First-principles data

Crystal & System & Functional & Remark & Result \\
\hline
methylated amorphous SiO2 as a model for SiOCH, with 2.8 Si–CH3 nm⁻² and 1.4 OH nm⁻² & benzaldehyde adsorbed, 1.45 nm² of surface per supercell & transition-state theory on HSE06-D3(BJ)//r²SCAN+rVV10 & not checked against measurements; a lower, reacted state exists; one patch of a glass that a learned potential made; the slab may have a lower form & Arrhenius activation energy Ea,des for desorption of the intact molecule, T = 250 °C 0.80 eV; log10(k_des/s⁻¹) for molecular desorption at 150 °C 8.0; log10(k_des/s⁻¹) for molecular desorption at 250 °C 9.9; log10(k_des/s⁻¹) for molecular desorption at 350 °C 11.1; log10(k_des/s⁻¹) for molecular desorption at 450 °C 11.9 \\
W(110) (clean surface) & tricarbonyl(trimethylenemethane)ruthenium adsorbed on a full inhibitor layer of 3-hexyne (bound by hexyne → C6H9* + ½ H2; 3.4 per nm²), less one molecule per cell,, 1.48 nm² of surface per supercell & transition-state theory on optB88-vdW//r²SCAN+rVV10 & not checked against measurements; with estimated vibrations & Arrhenius activation energy Ea,des for desorption of the intact molecule, T = 250 °C 1.07 eV; log10(k_des/s⁻¹) for molecular desorption at 150 °C 7.6; log10(k_des/s⁻¹) for molecular desorption at 250 °C 10.0; log10(k_des/s⁻¹) for molecular desorption at 350 °C 11.7 \\
Ru(0001) (clean surface) & bis(ethylcyclopentadienyl)ruthenium adsorbed on a full inhibitor layer of pyridine (bound by pyridine → pyridine*; 2.5 per nm²), less one molecule per cell,, 1.57 nm² of surface per supercell & transition-state theory on rev-vdW-DF2//r²SCAN+rVV10 & not checked against measurements; with estimated vibrations & Arrhenius activation energy Ea,des for desorption of the intact molecule, T = 250 °C 0.94 eV; log10(k_des/s⁻¹) for molecular desorption at 150 °C 7.0; log10(k_des/s⁻¹) for molecular desorption at 250 °C 9.2; log10(k_des/s⁻¹) for molecular desorption at 350 °C 10.6 \\
amorphous HfO2 with 6.7 OH per nm² & pentanenitrile adsorbed, 1.19 nm² cell & transition-state theory on ωB97M-V//r²SCAN+rVV10 & not checked against measurements; one patch of a glass that a learned potential made & Arrhenius activation energy Ea,des for desorption of the intact molecule, T = 250 °C 1.12 eV; log10(k_des/s⁻¹) for molecular desorption at 150 °C 4.4; log10(k_des/s⁻¹) for molecular desorption at 250 °C 7.0; log10(k_des/s⁻¹) for molecular desorption at 350 °C 8.7; log10(k_des/s⁻¹) for molecular desorption at 450 °C 9.9 \\
amorphous TiO2 film surface with an areal OH density of 4.1/nm² & H2O adsorbed on a full inhibitor layer of aniline (bound by aniline + OH* → C6H6N* + H2O; 2.7 per nm²), 1.46 nm² of surface per supercell & transition-state theory on r²SCAN+rVV10 & this method missed its lab check on layers' densities and losses; one patch of a glass that a learned potential made & Arrhenius activation energy Ea,des for desorption of the intact molecule, T = 250 °C 0.63 eV; log10(A_des / s⁻¹) for molecular desorption at 250 °C 16.2; log10(k_des/s⁻¹) for molecular desorption at 150 °C 8.6; log10(k_des/s⁻¹) for molecular desorption at 250 °C 10.1; log10(k_des/s⁻¹) for molecular desorption at 350 °C 11.0; log10(k_des/s⁻¹) for molecular desorption at 450 °C 11.7 \\
amorphous WO3 surface bearing 4.1 OH groups per square nanometer, a model of the native oxide on W metal & H2O adsorbed on a full inhibitor layer of butanethiol (bound by BuSH + OH* → C4H9S* + H2O; 4.1 per nm²), 1.46 nm² of surface per supercell & transition-state theory on rev-vdW-DF2//r²SCAN+rVV10 & r2SCAN+rVV10 missed its lab check on layers' densities and losses; one patch of a glass that a learned potential made & Arrhenius activation energy Ea,des for desorption of the intact molecule, T = 250 °C 0.37 eV; log10(k_des/s⁻¹) for molecular desorption at 150 °C 10.4; log10(k_des/s⁻¹) for molecular desorption at 250 °C 11.2; log10(k_des/s⁻¹) for molecular desorption at 350 °C 11.8; log10(k_des/s⁻¹) for molecular desorption at 450 °C 12.2 \\
bare Cu(111) & hexamethyldisilazane adsorbed, 0.88 nm² cell & transition-state theory on r²SCAN+rVV10 & crowded by its periodic images & Arrhenius activation energy Ea,des for desorption of the intact molecule, T = 250 °C 0.77 eV; log10(A_des / s⁻¹) for molecular desorption at 250 °C 16.3; log10(k_des/s⁻¹) for molecular desorption at 150 °C 7.1; log10(k_des/s⁻¹) for molecular desorption at 250 °C 8.9; log10(k_des/s⁻¹) for molecular desorption at 350 °C 10.0; log10(k_des/s⁻¹) for molecular desorption at 450 °C 10.9 \\
amorphous Al2O3 film surface with an areal OH density of 7.2/nm² & (cyclopentadienyl)trimethoxohafnium adsorbed, 1.11 nm² of surface per supercell & transition-state theory on ωB97M-V//r²SCAN+rVV10 & not checked against measurements; one patch of a glass that a learned potential made; the slab has a lower form & Arrhenius activation energy Ea,des for desorption of the intact molecule, T = 250 °C 1.99 eV; log10(k_des/s⁻¹) for molecular desorption at 150 °C -0.9; log10(k_des/s⁻¹) for molecular desorption at 250 °C 3.6; log10(k_des/s⁻¹) for molecular desorption at 350 °C 6.7; log10(k_des/s⁻¹) for molecular desorption at 450 °C 8.9 \\
Cu2O(100) with 5.6×10¹⁴ cm⁻² bridging OH (copper native oxide model) & H2O adsorbed on a full inhibitor layer of 3-hexyne (bound by hexyne + H* → C6H11*; 2.8 per nm²), 1.43 nm² of surface per supercell & transition-state theory on optB88-vdW//r²SCAN+rVV10 & r2SCAN+rVV10 missed its lab check on layers' densities and losses & Arrhenius activation energy Ea,des for desorption of the intact molecule, T = 250 °C 0.43 eV; log10(k_des/s⁻¹) for molecular desorption at 150 °C 10.9; log10(k_des/s⁻¹) for molecular desorption at 250 °C 11.8; log10(k_des/s⁻¹) for molecular desorption at 350 °C 12.5; log10(k_des/s⁻¹) for molecular desorption at 450 °C 12.9 \\
hydroxylated monoclinic ZrO2(-111) with 4.5 bridging OH nm⁻² & HfCl4 adsorbed on a full inhibitor layer of aniline (bound by aniline + OH* → C6H6N* + H2O; 2.3 per nm²), less one molecule per cell,, 1.33 nm² of surface per supercell & transition-state theory on r²SCAN+rVV10 & not checked against measurements; with estimated vibrations & Arrhenius activation energy Ea,des for desorption of the intact molecule, T = 250 °C 2.79 eV; log10(A_des / s⁻¹) for molecular desorption at 250 °C 17.3; log10(k_des/s⁻¹) for molecular desorption at 150 °C -16.0; log10(k_des/s⁻¹) for molecular desorption at 250 °C -9.6; log10(k_des/s⁻¹) for molecular desorption at 350 °C -5.3 \\
Si3N4 (amorphous, 4.3 F and 4.3 NH per nm² of surface) & RuO4 adsorbed, 1.16 nm² of surface per supercell & transition-state theory on HSE06-D3(BJ)//r²SCAN+rVV10 & not checked against measurements; one patch of a glass that a learned potential made; the slab has a lower form & Arrhenius activation energy Ea,des for desorption of the intact molecule, T = 250 °C 0.52 eV; log10(k_des/s⁻¹) for molecular desorption at 150 °C 9.0; log10(k_des/s⁻¹) for molecular desorption at 250 °C 10.2; log10(k_des/s⁻¹) for molecular desorption at 350 °C 11.0; log10(k_des/s⁻¹) for molecular desorption at 450 °C 11.5 \\
clean TiN(100) & TiCl4 adsorbed on a full inhibitor layer of aniline (bound by aniline → C6H6N* + ½ H2; 4.5 per nm²), less one molecule per cell,, 1.78 nm² of surface per supercell & transition-state theory on r²SCAN+rVV10 & not checked against measurements; with estimated vibrations & Arrhenius activation energy Ea,des for desorption of the intact molecule, T = 250 °C 2.68 eV; log10(A_des / s⁻¹) for molecular desorption at 250 °C 18.2; log10(k_des/s⁻¹) for molecular desorption at 150 °C -13.8; log10(k_des/s⁻¹) for molecular desorption at 250 °C -7.6; log10(k_des/s⁻¹) for molecular desorption at 350 °C -3.5 \\
Mo(110) (clean surface) & MoOCl4 adsorbed on a full inhibitor layer of pyridine (bound by pyridine → C5H4N* + ½ H2; 4.6 per nm²), 1.54 nm² of surface per supercell & transition-state theory on optB88-vdW//r²SCAN+rVV10 & not checked against measurements; each molecule is taken to wait as the bound ion; the adsorbed precursor is ionized, so this holds only at about one per cell; with estimated vibrations & Arrhenius activation energy Ea,des for desorption of the intact molecule, T = 400 °C 2.53 eV; log10(k_des/s⁻¹) for molecular desorption at 250 °C -7.9; log10(k_des/s⁻¹) for molecular desorption at 400 °C -2.4; log10(k_des/s⁻¹) for molecular desorption at 550 °C 1.0 \\
Si(100)-(2×1) surface with one OH and one H per dimer and all OH groups aligned on one side of the row & bis(ethylcyclopentadienyl)ruthenium adsorbed on a full inhibitor layer of (dimethylamino)trimethylsilane (bound by SiMe3(NMe2) + H* → SiC3H9* + C2H7N; 3.4 per nm²), 1.18 nm² of surface per supercell & transition-state theory on r²SCAN+rVV10 & not checked against measurements; crowded by its periodic images; with estimated vibrations & Arrhenius activation energy Ea,des for desorption of the intact molecule, T = 250 °C 0.55 eV; log10(A_des / s⁻¹) for molecular desorption at 250 °C 18.2; log10(k_des/s⁻¹) for molecular desorption at 150 °C 11.7; log10(k_des/s⁻¹) for molecular desorption at 250 °C 13.0 \\